Relaxed structures from a DFT study of these cases, among others:
- the reaction Al(acac)* + F* + Hacac(g) → Al(acac)2* + HF(g) at a top Al atom (originally bonded to 6 F) on α-AlF3(01-12) at its sixfold site
- the reaction Al(acac)2* + F* → Al vacancy + AlF(acac)2(g) at a top Al atom (originally bonded to 6 F) on α-AlF3(01-12) at its sixfold site
- the reaction Al* + 3 F* → Al vacancy + AlF3(g) at a top Al atom (originally bonded to 6 F) on α-AlF3(01-12) at its sixfold site
- the reaction Al* + 3 F* + 2 Hacac(g) → Al vacancy + AlF(acac)2(g) + 2 HF(g) at a top Al atom (originally bonded to 6 F) on α-AlF3(01-12) at its sixfold site
- the vacancy left by removing a top Al atom (originally bonded to 6 F) and 3 F on α-AlF3(01-12) at its sixfold site
- the etch reaction AlF3(s) + 2 Hacac(g) → AlF(acac)2(g) + 2 HF(g) of bulk AlF3 (R-3c)
- the reaction Al(acac)* + F* + Sn(acac)2(g) → Al(acac)2* + SnF(acac)(g) at a top Al atom (originally bonded to 6 F) on α-AlF3(01-12) at its sixfold site
- the reaction Al* + 3 F* + 2 Sn(acac)2(g) → Al vacancy + AlF(acac)2(g) + 2 SnF(acac)(g) at a top Al atom (originally bonded to 6 F) on α-AlF3(01-12) at its sixfold site

They can include metastable forms and reference structures, such as a clean host or a free molecule. Learned potentials proposed many of the starting structures, and made any amorphous part.

A slab (Al48C10F142H14O4), relaxed in r2SCAN+rVV10 with the first 56 atoms held:
218
Lattice="13.872 0 0 0.5614 13.8607 0 0 0 30" pbc="T T F"
F 6.68 0.451 6
F 13.616 0.451 6.001
F 3.353 3.916 6
F 10.285 3.914 6.001
F 6.958 7.379 6.001
F 13.898 7.383 6
F 3.633 10.847 6
F 10.57 10.849 6
F 1.965 0.369 7.363
F 8.901 0.369 7.363
F 3.991 1.794 7.396
F 10.927 1.794 7.397
F 5.574 3.834 7.363
F 12.509 3.834 7.362
F 0.663 5.26 7.395
F 7.6 5.259 7.396
F 2.246 7.3 7.363
F 9.181 7.299 7.362
F 4.272 8.725 7.396
F 11.207 8.725 7.395
F 5.854 10.765 7.363
F 12.791 10.765 7.363
F 0.944 12.19 7.396
F 7.88 12.19 7.396
Al 0.153 0.141 7.579
Al 7.089 0.141 7.579
Al 3.762 3.606 7.579
Al 10.697 3.606 7.58
Al 0.434 7.072 7.579
Al 7.37 7.071 7.579
Al 4.042 10.536 7.579
Al 10.978 10.537 7.579
Al 3.605 0.18 7.966
Al 10.541 0.18 7.967
Al 0.277 3.646 7.966
Al 7.214 3.645 7.967
Al 3.886 7.111 7.966
Al 10.822 7.111 7.965
Al 0.559 10.576 7.966
Al 7.494 10.576 7.966
F 6.93 1.913 8.076
F 13.866 1.913 8.076
F 2.002 3.298 8.083
F 8.938 3.297 8.086
F 3.603 5.378 8.076
F 10.539 5.378 8.075
F 5.611 6.763 8.085
F 12.546 6.763 8.082
F 7.211 8.843 8.075
F 14.147 8.843 8.077
F 2.283 10.227 8.084
F 9.219 10.228 8.083
F 3.883 12.308 8.076
F 10.819 12.308 8.077
F 5.891 13.693 8.084
F 12.827 13.693 8.084
F 4.141 3.338 9.418
F 0.82 6.798 9.415
F 7.744 6.802 9.415
F 4.426 10.27 9.416
F 1.099 13.728 9.416
F 8.028 13.733 9.426
F 11.055 3.344 9.457
F 11.334 10.293 9.464
F 3.3 0.609 9.616
F 10.239 0.575 9.627
F 6.915 4.072 9.616
F 13.843 4.079 9.61
F 3.563 7.54 9.611
F 10.496 7.533 9.608
F 7.195 11.014 9.613
F 14.113 11.007 9.612
F 12.674 7.526 10.839
F 5.465 0.607 10.893
F 12.397 0.578 10.903
F 0.688 2.013 10.852
F 7.605 2.013 10.882
F 2.136 4.069 10.867
F 9.07 4.053 10.947
F 4.271 5.487 10.879
F 11.202 5.467 10.896
F 5.726 7.531 10.861
F 0.955 8.946 10.863
F 7.875 8.951 10.864
F 2.414 10.999 10.856
F 4.563 12.418 10.877
F 11.502 12.397 10.933
F 9.351 11.006 10.954
Al 0.283 0.277 11.123
Al 7.218 0.276 11.141
Al 3.881 3.745 11.13
Al 0.545 7.207 11.125
Al 7.483 7.209 11.127
Al 4.159 10.677 11.127
Al 10.828 3.727 11.219
Al 11.103 10.67 11.233
Al 3.752 0.285 11.349
Al 0.422 3.744 11.338
Al 4.015 7.217 11.343
Al 10.957 7.203 11.327
Al 0.699 10.674 11.336
Al 7.629 10.678 11.339
Al 10.683 0.257 11.375
Al 7.351 3.747 11.351
F 3.493 2.046 11.618
F 10.438 2.004 11.636
F 5.591 3.42 11.592
F 12.564 3.39 11.601
F 7.089 5.513 11.606
F 14.043 5.508 11.613
F 2.264 6.893 11.61
F 9.194 6.892 11.601
F 3.77 8.981 11.611
F 10.702 8.965 11.617
F 12.833 10.335 11.626
F 5.872 10.354 11.596
F 7.37 12.442 11.619
F 14.337 12.44 11.615
F 2.563 13.816 11.613
F 9.487 13.803 11.623
F 13.869 0.774 12.85
F 6.942 0.743 12.889
F 3.588 4.208 12.872
F 7.139 7.677 12.854
F 14.108 7.687 12.858
F 3.853 11.149 12.864
F 10.595 4.126 12.957
F 11.39 6.922 13.007
F 1.13 10.397 13.045
F 10.85 11.14 13.006
F 4.152 0.015 13.073
F 0.855 3.468 13.051
F 7.666 3.472 13.07
F 4.39 6.949 13.069
F 7.98 10.374 13.054
F 11.594 13.778 13.12
F 11.505 9.024 14.234
F 11.258 2.089 14.317
F 9.302 7.629 14.323
F 12.994 11.177 14.308
F 1.334 12.56 14.344
F 2.167 0.688 14.431
F 4.302 2.15 14.435
F 12.726 4.139 14.363
F 0.959 5.638 14.414
F 7.866 5.62 14.428
F 2.384 7.607 14.44
F 4.55 9.082 14.417
F 6.005 11.045 14.41
F 8.195 12.535 14.381
Al 0.435 0.425 14.473
Al 7.352 0.416 14.533
F 9.109 0.713 14.526
Al 3.984 3.889 14.52
F 5.719 4.13 14.472
Al 7.578 7.348 14.49
Al 0.636 7.378 14.507
Al 4.26 10.819 14.507
Al 10.975 3.858 14.732
Al 11.286 10.749 14.724
Al 11.078 7.351 14.802
Al 0.834 10.837 14.849
Al 3.924 0.401 14.908
Al 10.905 0.429 14.91
Al 0.558 3.879 14.868
Al 7.498 3.864 14.903
Al 4.152 7.335 14.904
Al 7.778 10.758 14.853
F 9.237 3.502 14.987
F 10.709 5.615 14.955
F 9.534 10.402 15.027
F 13.251 13.854 15.014
F 5.717 0.057 15.096
F 0.241 2.05 15.122
F 7.147 2.052 15.141
F 2.361 3.543 15.081
F 3.822 5.538 15.125
F 5.946 7.012 15.079
F 12.899 7.038 15.108
F 0.504 9.042 15.104
F 7.413 8.978 15.132
F 2.639 10.49 15.089
F 4.142 12.464 15.127
O 10.879 12.528 15.535
F 10.753 7.716 16.415
O 11.908 10.214 16.358
F 0.609 11.317 16.444
F 3.653 0.788 16.509
O 11.252 3.671 16.484
F 7.247 4.246 16.512
F 0.343 4.27 16.484
F 3.884 7.743 16.5
F 7.485 11.178 16.454
O 11.026 1.001 16.613
H 8.822 0.648 16.74
C 10.242 12.485 16.735
H 8.223 13.101 16.77
C 9.194 13.502 17.093
H 13.281 13.004 17.413
C 11.427 10.469 17.49
C 11.882 1.12 17.581
C 11.848 3.586 17.59
H 12.058 5.702 17.697
C 10.479 11.506 17.656
C 12.235 2.342 18.121
H 9.112 13.566 18.176
C 13.006 13.73 18.181
C 12.085 4.841 18.361
H 11.574 8.623 18.445
C 11.903 9.65 18.629
H 12.995 9.646 18.615
H 9.948 11.568 18.595
H 13.311 0.083 18.803
H 12.243 13.257 18.805
H 13.031 4.796 18.896
H 12.865 2.344 18.999
H 11.28 4.948 19.096
H 11.533 10.001 19.588

A slab (Al48C10F142H14O4), relaxed in r2SCAN+rVV10 with the first 56 atoms held:
218
Lattice="13.872 0 0 0.5614 13.8607 0 0 0 30" pbc="T T F"
F 6.68 0.451 6
F 13.616 0.451 6.001
F 3.353 3.916 6
F 10.285 3.914 6.001
F 6.958 7.379 6.001
F 13.898 7.383 6
F 3.633 10.847 6
F 10.57 10.849 6
F 1.965 0.369 7.363
F 8.901 0.369 7.363
F 3.991 1.794 7.396
F 10.927 1.794 7.397
F 5.574 3.834 7.363
F 12.509 3.834 7.362
F 0.663 5.26 7.395
F 7.6 5.259 7.396
F 2.246 7.3 7.363
F 9.181 7.299 7.362
F 4.272 8.725 7.396
F 11.207 8.725 7.395
F 5.854 10.765 7.363
F 12.791 10.765 7.363
F 0.944 12.19 7.396
F 7.88 12.19 7.396
Al 0.153 0.141 7.579
Al 7.089 0.141 7.579
Al 3.762 3.606 7.579
Al 10.697 3.606 7.58
Al 0.434 7.072 7.579
Al 7.37 7.071 7.579
Al 4.042 10.536 7.579
Al 10.978 10.537 7.579
Al 3.605 0.18 7.966
Al 10.541 0.18 7.967
Al 0.277 3.646 7.966
Al 7.214 3.645 7.967
Al 3.886 7.111 7.966
Al 10.822 7.111 7.965
Al 0.559 10.576 7.966
Al 7.494 10.576 7.966
F 6.93 1.913 8.076
F 13.866 1.913 8.076
F 2.002 3.298 8.083
F 8.938 3.297 8.086
F 3.603 5.378 8.076
F 10.539 5.378 8.075
F 5.611 6.763 8.085
F 12.546 6.763 8.082
F 7.211 8.843 8.075
F 14.147 8.843 8.077
F 2.283 10.227 8.084
F 9.219 10.228 8.083
F 3.883 12.308 8.076
F 10.819 12.308 8.077
F 5.891 13.693 8.084
F 12.827 13.693 8.084
F 4.138 3.341 9.419
F 0.815 6.801 9.418
F 7.747 6.801 9.413
F 4.419 10.268 9.416
F 11.357 10.266 9.423
F 1.098 13.727 9.417
F 11.058 3.353 9.463
F 8.011 13.752 9.461
F 3.319 0.608 9.62
F 10.253 0.588 9.626
F 6.917 4.058 9.618
F 13.841 4.078 9.611
F 3.56 7.54 9.611
F 10.5 7.531 9.612
F 7.173 11.009 9.606
F 14.102 11.009 9.609
F 7.872 8.944 10.844
F 12.406 0.583 10.902
F 0.687 2.014 10.86
F 7.609 2.007 10.932
F 2.131 4.073 10.866
F 9.075 4.054 10.941
F 4.265 5.49 10.881
F 11.204 5.475 10.931
F 5.724 7.536 10.864
F 12.67 7.53 10.853
F 0.941 8.949 10.866
F 2.404 10.995 10.859
F 9.347 10.992 10.881
F 4.56 12.415 10.88
F 11.522 12.395 10.874
F 5.474 0.604 10.968
Al 0.286 0.279 11.126
Al 3.878 3.745 11.133
Al 0.544 7.206 11.127
Al 7.48 7.208 11.123
Al 4.157 10.677 11.125
Al 11.096 10.675 11.139
Al 7.233 0.268 11.224
Al 10.825 3.724 11.227
Al 0.421 3.745 11.341
Al 4.014 7.217 11.343
Al 10.953 7.21 11.335
Al 0.69 10.677 11.327
Al 7.623 10.67 11.325
Al 3.754 0.286 11.36
Al 10.697 0.253 11.379
Al 7.351 3.744 11.353
F 3.483 2.049 11.616
F 5.586 3.428 11.594
F 12.563 3.394 11.605
F 7.088 5.519 11.589
F 14.039 5.511 11.616
F 2.26 6.897 11.613
F 9.197 6.904 11.612
F 3.761 8.981 11.61
F 10.706 8.985 11.608
F 5.866 10.343 11.595
F 12.815 10.348 11.62
F 7.378 12.415 11.624
F 14.331 12.438 11.616
F 2.557 13.812 11.603
F 9.522 13.766 11.615
F 10.448 1.999 11.651
F 13.87 0.763 12.862
F 3.568 4.21 12.871
F 7.153 7.677 12.854
F 14.107 7.689 12.865
F 3.835 11.143 12.861
F 10.798 11.177 12.893
F 7.034 0.665 12.979
F 10.599 4.128 12.968
F 11.376 7.002 13.04
F 7.994 10.334 13.027
F 1.088 10.39 13.048
F 4.088 0.006 13.084
F 0.844 3.473 13.057
F 7.682 3.522 13.059
F 4.39 6.953 13.07
F 11.659 13.742 13.118
F 11.293 2.084 14.347
F 1.282 12.543 14.344
F 8.214 12.467 14.331
F 9.188 0.694 14.435
F 4.274 2.154 14.448
F 5.703 4.158 14.442
F 12.718 4.157 14.375
F 0.963 5.637 14.424
F 7.875 5.636 14.431
F 2.384 7.617 14.433
F 9.314 7.648 14.388
F 4.552 9.083 14.423
F 11.539 9.09 14.381
F 5.999 11.049 14.374
F 12.948 11.105 14.4
Al 0.416 0.425 14.492
F 2.145 0.656 14.498
Al 3.977 3.891 14.518
Al 0.644 7.368 14.508
Al 7.574 7.353 14.496
Al 4.262 10.819 14.499
Al 11.197 10.81 14.53
Al 7.419 0.369 14.728
Al 10.968 3.849 14.739
Al 11.081 7.344 14.844
Al 0.854 10.816 14.841
Al 7.758 10.779 14.827
Al 3.935 0.391 14.922
Al 10.881 0.431 14.934
Al 0.549 3.877 14.879
Al 7.485 3.857 14.89
Al 4.153 7.333 14.907
F 5.68 0.025 15.028
F 7.123 2.098 15.05
F 9.236 3.515 14.986
F 10.713 5.624 14.985
F 9.536 10.374 14.994
F 12.68 0.004 15.073
F 0.227 2.058 15.123
F 2.35 3.552 15.089
F 3.808 5.544 15.126
F 5.944 7.016 15.085
F 12.901 7.035 15.105
F 0.496 9.03 15.122
F 7.401 8.99 15.115
F 2.633 10.472 15.072
F 4.123 12.44 15.149
O 10.966 12.385 15.522
F 7.475 11.159 16.443
F 0.617 11.28 16.444
O 7.875 0.092 16.463
F 3.682 0.766 16.533
O 11.232 3.652 16.489
F 0.325 4.268 16.495
F 7.221 4.268 16.492
F 3.873 7.748 16.5
F 10.833 7.791 16.452
O 10.917 0.936 16.652
H 11.223 9.87 16.708
C 10.728 11.97 16.804
H 12.62 10.96 16.995
C 11.56 10.799 17.204
H 13.305 13.038 17.468
C 8.685 13.326 17.508
C 11.769 1.082 17.622
C 11.786 3.558 17.613
H 12.139 5.656 17.709
C 9.798 12.444 17.673
C 12.123 2.306 18.158
C 12.925 13.713 18.237
H 11.437 10.565 18.259
C 12.035 4.81 18.384
H 6.534 0.46 18.513
H 9.815 11.949 18.635
H 7.103 12.552 18.62
C 7.731 13.449 18.645
H 12.16 13.169 18.796
H 13.176 0.102 18.915
H 12.739 2.301 19.046
H 12.914 4.716 19.018
H 11.165 4.992 19.024
H 8.244 13.47 19.606

A slab (Al48C10F142H14O4), relaxed in r2SCAN+rVV10 with the first 56 atoms held:
218
Lattice="13.872 0 0 0.5614 13.8607 0 0 0 30" pbc="T T F"
F 6.68 0.451 6
F 13.616 0.451 6.001
F 3.353 3.916 6
F 10.285 3.914 6.001
F 6.958 7.379 6.001
F 13.898 7.383 6
F 3.633 10.847 6
F 10.57 10.849 6
F 1.965 0.369 7.363
F 8.901 0.369 7.363
F 3.991 1.794 7.396
F 10.927 1.794 7.397
F 5.574 3.834 7.363
F 12.509 3.834 7.362
F 0.663 5.26 7.395
F 7.6 5.259 7.396
F 2.246 7.3 7.363
F 9.181 7.299 7.362
F 4.272 8.725 7.396
F 11.207 8.725 7.395
F 5.854 10.765 7.363
F 12.791 10.765 7.363
F 0.944 12.19 7.396
F 7.88 12.19 7.396
Al 0.153 0.141 7.579
Al 7.089 0.141 7.579
Al 3.762 3.606 7.579
Al 10.697 3.606 7.58
Al 0.434 7.072 7.579
Al 7.37 7.071 7.579
Al 4.042 10.536 7.579
Al 10.978 10.537 7.579
Al 3.605 0.18 7.966
Al 10.541 0.18 7.967
Al 0.277 3.646 7.966
Al 7.214 3.645 7.967
Al 3.886 7.111 7.966
Al 10.822 7.111 7.965
Al 0.559 10.576 7.966
Al 7.494 10.576 7.966
F 6.93 1.913 8.076
F 13.866 1.913 8.076
F 2.002 3.298 8.083
F 8.938 3.297 8.086
F 3.603 5.378 8.076
F 10.539 5.378 8.075
F 5.611 6.763 8.085
F 12.546 6.763 8.082
F 7.211 8.843 8.075
F 14.147 8.843 8.077
F 2.283 10.227 8.084
F 9.219 10.228 8.083
F 3.883 12.308 8.076
F 10.819 12.308 8.077
F 5.891 13.693 8.084
F 12.827 13.693 8.084
F 4.142 3.338 9.424
F 11.078 3.325 9.41
F 0.817 6.795 9.413
F 7.747 6.801 9.419
F 4.432 10.265 9.418
F 8.018 13.733 9.416
F 11.331 10.291 9.469
F 1.064 13.754 9.459
F 3.318 0.608 9.616
F 10.262 0.601 9.619
F 6.884 4.073 9.612
F 13.828 4.062 9.613
F 3.57 7.534 9.615
F 10.499 7.546 9.609
F 7.208 11.007 9.619
F 14.125 10.995 9.616
F 9.051 4.057 10.848
F 11.199 5.477 10.833
F 5.467 0.615 10.899
F 0.662 2.015 10.909
F 7.594 2.02 10.876
F 2.128 4.062 10.867
F 4.273 5.478 10.887
F 5.735 7.522 10.871
F 12.671 7.526 10.86
F 0.961 8.934 10.857
F 7.889 8.947 10.877
F 2.428 10.989 10.864
F 4.596 12.407 10.879
F 11.499 12.404 10.928
F 12.397 0.591 11.012
F 9.359 11.003 10.972
Al 7.205 0.275 11.13
Al 3.874 3.736 11.137
Al 10.808 3.741 11.112
Al 0.551 7.206 11.124
Al 7.489 7.209 11.13
Al 4.171 10.673 11.133
Al 0.297 0.265 11.22
Al 11.114 10.672 11.241
Al 0.409 3.743 11.342
Al 7.344 3.747 11.34
Al 4.02 7.21 11.347
Al 10.959 7.206 11.333
Al 0.712 10.663 11.349
Al 3.757 0.274 11.357
Al 10.666 0.271 11.353
Al 7.637 10.677 11.352
F 3.495 2.04 11.621
F 10.413 2.045 11.605
F 5.594 3.424 11.619
F 12.519 3.434 11.613
F 7.102 5.509 11.615
F 14.031 5.511 11.593
F 2.269 6.883 11.611
F 9.201 6.88 11.602
F 3.782 8.972 11.616
F 10.708 8.959 11.638
F 5.886 10.339 11.603
F 12.838 10.322 11.622
F 7.367 12.442 11.624
F 14.335 12.412 11.632
F 2.594 13.773 11.585
F 9.468 13.809 11.56
F 10.461 4.236 12.83
F 0.154 0.7 12.948
F 6.972 0.752 12.888
F 3.573 4.2 12.881
F 7.164 7.67 12.867
F 14.11 7.66 12.862
F 3.882 11.142 12.873
F 11.354 6.847 13.032
F 1.152 10.335 13.042
F 10.87 11.139 13.018
F 4.168 0.016 13.081
F 0.822 3.535 13.054
F 7.729 3.481 13.07
F 4.41 6.931 13.07
F 7.993 10.383 13.072
F 11.415 13.821 13.089
F 11.48 8.992 14.229
F 11.194 2.162 14.292
F 13.016 11.109 14.302
F 1.356 12.473 14.341
F 12.64 4.156 14.376
F 7.875 5.603 14.434
F 2.399 7.569 14.423
F 9.322 7.557 14.364
F 4.58 9.066 14.404
F 8.215 12.547 14.394
Al 7.344 0.418 14.535
F 2.19 0.688 14.47
F 4.3 2.155 14.461
Al 3.97 3.882 14.529
Al 10.909 3.902 14.454
F 5.723 4.126 14.459
F 0.939 5.62 14.455
Al 7.587 7.344 14.507
Al 0.647 7.36 14.509
Al 4.277 10.808 14.519
F 6.028 11.031 14.454
F 9.096 0.73 14.633
Al 0.44 0.343 14.721
Al 11.315 10.734 14.734
F 13.141 13.763 14.704
Al 11.097 7.336 14.841
Al 3.901 0.395 14.927
Al 10.912 0.409 14.87
Al 0.53 3.855 14.875
Al 7.486 3.865 14.902
Al 4.162 7.331 14.9
Al 0.864 10.812 14.863
Al 7.806 10.769 14.879
F 0.144 2.111 14.998
F 5.723 0.065 15.096
F 7.155 2.072 15.13
F 9.299 3.533 15.077
F 2.342 3.552 15.11
F 3.84 5.528 15.137
F 10.76 5.525 15.105
F 5.963 7.004 15.092
F 12.893 7.021 15.097
F 0.527 8.999 15.107
F 7.456 8.974 15.149
F 2.674 10.443 15.107
F 9.563 10.423 15.054
F 4.16 12.451 15.147
O 10.937 12.539 15.568
O 11.941 10.156 16.341
F 10.761 7.686 16.447
O 0.526 0.078 16.499
F 3.734 0.792 16.548
O 11.273 1.028 16.518
F 0.21 4.234 16.48
F 7.272 4.235 16.518
F 3.895 7.74 16.494
F 0.611 11.166 16.482
F 7.545 11.207 16.48
C 10.437 12.523 16.83
H 8.422 13.129 16.848
H 9.007 0.668 16.898
H 11.627 3.839 17.231
C 9.381 13.511 17.224
C 11.896 1.746 17.388
C 11.673 10.506 17.514
C 0.302 0.578 17.641
H 10.123 2.956 17.63
C 11.196 3.007 17.808
C 10.813 11.604 17.765
C 13.111 1.443 17.989
H 2.304 0.572 18.318
H 9.279 13.52 18.306
H 12 8.665 18.455
H 13.365 9.778 18.488
C 12.28 9.71 18.605
C 1.325 0.244 18.676
H 1.934 13.015 18.745
H 11.39 3.261 18.848
H 10.415 11.718 18.762
H 13.315 2.028 18.877
H 11.985 10.051 19.594
H 1.102 0.669 19.65
